DFT results

tetragonal ordered Cd₀.₅Hg₀.₅O [P4/mmm], -1.5% biaxial strain in the (001) plane
functional: PBE
a: 3.392 Å
unit-cell parameter c: 4.963 Å
density: 10.04 g/cc
mean NN distance: 2.398 Å
minimum distance from Cd to its nearest neighbors: 2.398 Å
distance from Cd to its farthest first-shell neighbor: 2.481 Å